Simulation summary

Task: estimate the PET-OMat-S (machine-learned potential) result for tetragonal LaPdSi (#109) (+2.25% [110] uniaxial strain, lateral dimensions fixed) (remark: without LO-TO splitting).
Answer: ω_max(Γ) 281 cm^-1

Task: estimate the HSE06+BSE result for hexagonal SrF2 (#189) (same cell size and shape as BaF2).
Answer: ground-state direct-exciton binding energy 1.448 eV, lowest bright exciton energy 6.487 eV and index of refraction n at a wavelength of 589 nm accounting for electron-hole attraction 1.572
When unstrained SrF2 (Fm-3m) is measured, the refractive index is 1.429 (at 2000 nm).

Task: estimate the DFT (LDA) result for MnIr3 (P4/mmm) (+0.75% biaxial strain in the (110) plane) (remark: not the ground state).
Answer: magnetic moment per atom 0.0 μB per atom

Q: What does hybrid DFT (HSE06) give for monoclinic ZnCd3SSe2Te (#8)?
A: The volume is 28 A^3/atom.

Task: estimate the DFT (LDA) result for MgZn4SSe4 (I-4m2) (-2% uniaxial strain along [001]).
Answer: volume 22 A^3/atom

Q: What does hybrid DFT (HSE06) give for InGa3NAs3 (Pm) (+3% biaxial strain in the (010) plane, other dimensions held)?
A: The electronic density of states near the Fermi level (within about 0.2 eV) is 0.022 states/eV per atom, the E_strain is 22.58 meV/atom and the mean in-plane stress (negative in compression) is 5.444 GPa.

Q: What does DFT (r2SCAN) give for Ta4RuCo (I422) (remark: without LO-TO splitting)?
A: The ω_max(Γ) is 308 cm^-1.

Q: What does SevenNet-l3i5 (machine-learned potential) give for YZn2Ga2 (I4/mmm)?
A: The formation energy is -0.4 eV atom⁻¹.